Simulation summary

optPBE-vdW gives triclinic Cu₂HgSnS₂Se₂ in P1, no. 1 (remark: doubtful: it includes the strain energy of another functional's geometry) an energy relative to the Fmm2 order of 7.434 meV/atom.